Within HSE06 on r²SCAN geometries, an In atom (neighbours O at 2.09, 2.11, 2.11, 2.15 and 2.31 Å; nearest metal Ga at 3.09 Å; 4.06 Å from the defect) at an O vacancy holding one H (charge 0; as H on metal; the missing O was bonded to 2 In and 2 Ga; nearest metals Ga at 1.7 Å, Ga at 2.3 Å, In at 2.4 Å, In at 2.6 Å and Ga at 3.6 Å) in indium gallium oxide (amorphous, 1 In per 2 Ga) (remark: a learned potential made the glass; it may ionize in a larger cell; this form is never the stable one in HSE06) is found to have a s-orbital spin population in the atom's PAW sphere of 0.004 electrons, a p-projected spin density integrated over the atomic PAW sphere of 0.002 electrons and a spin-up minus spin-down d occupation in the atom's PAW sphere of 0.001 electrons.